compound  symmetry  method  bulk modulus [GPa]
monoclinic Ho2HgO4  C2/m  r²SCAN  129